Computed values

Crystal, Symmetry, System, Method, Remark, Change of the net moment by a vacancy [μB]
monoclinic AgFeMo2O8, "C2/c, monoclinic", neutral V_O, r²SCAN+rVV10, -, 0.66
orthorhombic TiGeO4, "Cmcm, orthorhombic", neutral V_O, DFT (r2SCAN), -, 0.00
orthorhombic NaCuHf2Se5, "Cmcm, orthorhombic", neutral V_Cu, DFT (r2SCAN), -, 0.00
monoclinic AgZnInTe3, "Cm, monoclinic", neutral V_Ag, r²SCAN+rVV10, -, 0.00
orthorhombic AgInSeS, "I2_12_12_1, orthorhombic", neutral V_In, DFT (r2SCAN), -, 0.00
hexagonal TbMgAg, "P-62m, hexagonal", neutral V_Ag, DFT (r2SCAN), 4f moments left out, 0.00
CuAuTe4, P2/c, neutral Au vacancy, r²SCAN+rVV10, -, 0.00
trigonal GaSiSe3, "P-31m, trigonal", neutral V_Se, r²SCAN+rVV10, -, 0.00